Computed values

Formula	System	Functional	Remark	Result
fluorosilicate glass (SiOF) with 7% F (modelled as Si36F8O68)	reaction Si-O + HBr → Si-Br + H-O of one molecule with one Si-O bond, at one 1.62 Å bond picked as typical, with the attacked Si bonded to 4 O, and the leaving O to 2 Si at an angle of 142° to the bond, with the molecule beside it, before it reacts	r2SCAN+rVV10	the glass is a bond-switching model	Bader charge on the attacked Si atom 3.28 e; Bader charge on the leaving O atom -1.63 e; partial charge (Bader) on the molecule's Br -0.16 e; AIM charge on the hydrogen atom being transferred 0.19 e
silicon-rich hydrogenated amorphous silicon nitride (SiN:H) with 13% H (modelled as Si52N56H16)	reaction Si-H + HCl → Si-Cl + H2 of one molecule with one Si-H bond, at one 1.48 Å bond picked as typical, with the attacked Si bonded to 1 H, 2 N and 1 Si, and the leaving H to 1 Si, at the transition state	r2SCAN+rVV10	the glass is a bond-switching model; the highest of 2 saddles; a higher saddle may lie on the way	Bader charge on the attacked Si atom 1.74 e; Bader charge on the leaving H atom -0.06 e; partial charge (Bader) on the molecule's Cl -0.73 e; AIM charge on the hydrogen atom being transferred 0.04 e
amorphous silicon oxycarbide with 9% C and no H (modelled as Si42C10O64)	reaction Si-C + HBr → Si-Br + H-C of one molecule with one Si-C bond, at one 1.85 Å bond picked as typical, with the attacked Si bonded to 3 O and 1 C, and the leaving C to 4 Si at angles of 106°, 114° and 122° to the bond, in the product	r2SCAN+rVV10	the glass is a bond-switching model	Bader charge on the attacked Si atom 3.12 e; Bader charge on the leaving C atom -2.12 e; partial charge (Bader) on the molecule's Br -0.67 e; AIM charge on the hydrogen atom being transferred 0.08 e
porous low-k organosilicate glass (SiCOH) with two methyl groups per three Si atoms (simulated as Si$_{27}$C$_{18}$O$_{45}$H$_{54}$)	reaction Si-O + H2S → Si-SH + H-O of one molecule with one Si-O bond, pre-reactive complex, one typical scissile bond (1.62 Å), attack at Si bearing 3 O and 1 C, leaving-group O attached to 2 Si, angle at O of 141°	r2SCAN+rVV10	the glass is a bond-switching model	Bader charge on the attacked Si atom 3.15 e; Bader charge on the leaving O atom -1.64 e; partial charge (Bader) on the molecule's S 0.05 e; AIM charge on the hydrogen atom being transferred 0.01 e
densified amorphous SiO2	reaction Si-O + NH3 → Si-NH2 + H-O of one molecule with one Si-O bond, at one 1.62 Å bond picked as typical, with the attacked Si bonded to 4 O, and the leaving O to 2 Si at an angle of 125° to the bond, in the product	r2SCAN+rVV10	the glass is a bond-switching model; other bonds change too	Bader charge on the attacked Si atom 3.23 e; Bader charge on the leaving O atom -1.41 e; partial charge (Bader) on the molecule's N -1.69 e; AIM charge on the hydrogen atom being transferred 0.62 e
non-crystalline SiOₓ of composition x = 1.75 (Si$_{40}$O$_{70}$ cell)	reaction Si-O + H2 → Si-H + H-O of one molecule with one Si-O bond, at one 1.63 Å bond picked as typical, with the attacked Si bonded to 3 O and 1 Si, and the leaving O to 2 Si at an angle of 144° to the bond, before the molecule comes	r2SCAN+rVV10	the glass is a bond-switching model	Bader charge on the attacked Si atom 2.57 e; Bader charge on the leaving O atom -1.64 e
Hf$_2$Si$_2$O$_5$N$_2$ glass	reaction Si-N + HCl → Si-Cl + H-N of one molecule with one Si-N bond, at one 1.7 Å bond picked for a low transition state, with the attacked Si bonded to 3 O and 1 N, and the leaving N to 2 Si and 2 Hf at angles of 88°, 121° and 142° to the bond, before the molecule comes	r2SCAN+rVV10	a learned potential made the glass	Bader charge on the attacked Si atom 3.22 e; Bader charge on the leaving N atom -2.18 e
organosilicate glass (SiCOH) with CH3/Si = 1 (Si$_{22}$C$_{22}$O$_{33}$H$_{66}$ model)	reaction Si-O + CH3OH → Si-OCH3 + H-O of one molecule with one Si-O bond, pre-reactive complex, one typical scissile bond (1.62 Å), attack at Si bearing 3 O and 1 C, leaving-group O attached to 2 Si, angle at O of 132°	r2SCAN+rVV10	the glass is a bond-switching model	Bader charge on the attacked Si atom 3.15 e; Bader charge on the leaving O atom -1.64 e; partial charge (Bader) on the molecule's O -1.19 e; AIM charge on the hydrogen atom being transferred 0.62 e
hydrogenated amorphous silicon carbide (SiC:H) with 42% H (modelled as Si40C44H60)	reaction Si-C + HCl → Si-Cl + H-C of one molecule with one Si-C bond, at one 1.92 Å bond picked as typical, with the attacked Si bonded to 4 C, and the leaving C to 2 H and 2 Si at angles of 103°, 109° and 120° to the bond, in the product	r2SCAN+rVV10	the glass is a bond-switching model	Bader charge on the attacked Si atom 2.68 e; Bader charge on the leaving C atom -0.59 e; partial charge (Bader) on the molecule's Cl -0.76 e; AIM charge on the hydrogen atom being transferred -0.02 e
amorphous SiOₓ with x = 1.5 (modelled as Si44O66)	reaction Si-Si + H2 → Si-H + H-Si of one molecule with one Si-Si bond, at one 2.36 Å bond picked for a low transition state and for a low product, with the attacked Si bonded to 2 O and 2 Si, and the leaving Si to 2 O and 2 Si at angles of 100°, 101° and 108° to the bond, with the molecule beside it, before it reacts	r2SCAN+rVV10	the glass is a bond-switching model	Bader charge on the attacked Si atom 1.55 e; Bader charge on the leaving Si atom 1.63 e; net atomic charge of the molecule's attacking H from Bader analysis -0.05 e; AIM charge on the hydrogen atom being transferred 0.05 e
hydrogenated amorphous silicon carbonitride (SiCN:H) with 21% H (modelled as Si46N32C26H28)	reaction Si-N + H2 → Si-H + H-N of one molecule with one Si-N bond, at one 1.94 Å bond picked for a low transition state, with the attacked Si bonded to 2 N and 2 C, and the leaving N to 3 Si at angles of 103° and 144° to the bond, in the product	r2SCAN+rVV10	the glass is a bond-switching model	Bader charge on the attacked Si atom 2.80 e; Bader charge on the leaving N atom -2.00 e; net atomic charge of the molecule's attacking H from Bader analysis -0.64 e; AIM charge on the hydrogen atom being transferred 0.45 e
Si$_4$O$_5$N$_2$ glass	reaction Si-O + H2 → Si-H + H-O of one molecule with one Si-O bond, transition state for one representative 1.63 Å bond, attacked Si coordinated to 2 O and 2 N, leaving O coordinated to 2 Si at 152° to that bond	r2SCAN+rVV10	a learned potential made the glass; the highest of 2 saddles	Bader charge on the attacked Si atom 3.13 e; Bader charge on the leaving O atom -1.54 e; net atomic charge of the molecule's attacking H from Bader analysis -0.60 e; AIM charge on the hydrogen atom being transferred 0.56 e
amorphous SiO$_2$ containing one OH for every six silicon atoms (simulated as Si$_{36}$O$_{75}$H$_6$)	reaction Si-O + H2S → Si-SH + H-O of one molecule with one Si-O bond, once reacted, at one 1.61-Å bond, selected as giving a low product energy, whose attacked Si carries 4 O and whose leaving O carries 2 Si set at 141° to the bond	r2SCAN+rVV10	the glass is a bond-switching model	Bader charge on the attacked Si atom 3.13 e; Bader charge on the leaving O atom -1.49 e; partial charge (Bader) on the molecule's S -0.64 e; AIM charge on the hydrogen atom being transferred 0.67 e
Zn$_2$SiO$_4$ glass	reaction Si-O + H2 → Si-H + H-O of one molecule with one Si-O bond, at one 1.65 Å bond picked for a low product, with the attacked Si bonded to 4 O, and the leaving O to 1 Si and 2 Zn at angles of 91° and 111° to the bond, before the molecule comes	r2SCAN+rVV10	a learned potential made the glass	Bader charge on the attacked Si atom 3.22 e; Bader charge on the leaving O atom -1.46 e
hydrogenated amorphous silicon (a-Si:H) containing 10% hydrogen (H$_{12}$Si$_{108}$ supercell)	reaction Si-Si + H2S → Si-SH + H-Si of one molecule with one Si-Si bond, at one 2.45 Å bond picked for a low product, with the attacked Si bonded to 1 H and 3 Si, and the leaving Si to 4 Si at angles of 109°, 119° and 122° to the bond, before the molecule comes	r2SCAN+rVV10	a learned potential made the glass	Bader charge on the attacked Si atom 0.44 e; Bader charge on the leaving Si atom 0.04 e
ZrSiO$_4$ glass	reaction Si-O + NH3 → Si-NH2 + H-O of one molecule with one Si-O bond, at one 1.67 Å bond picked for a low transition state, with the attacked Si bonded to 4 O, and the leaving O to 1 Si and 2 Zr at angles of 98° and 105° to the bond, at the transition state	r2SCAN+rVV10	a learned potential made the glass; other bonds change too; a higher saddle may lie on the way	Bader charge on the attacked Si atom 3.20 e; Bader charge on the leaving O atom -1.28 e; partial charge (Bader) on the molecule's N -1.57 e; AIM charge on the hydrogen atom being transferred 0.59 e